DFT results

formula, system, functional, remark, "log10 of the fractional coverage of physisorbed or chemisorbed intact molecules in equilibrium with the gas at 250 °C, not counting reactions"
amorphous HfO2 with 6.7 OH per nm², "(cyclopentadienyl)tris(dimethylamido)hafnium adsorbed on a full inhibitor layer of ethanol (bound by EtOH + OH* → C2H5O* + H2O; 5.9 per nm²), 1.19 nm² cell, gas at 10 Pa", transition-state theory on r2SCAN+rVV10, not checked against measurements; one patch of a glass that a learned potential made; with estimated vibrations, -8.6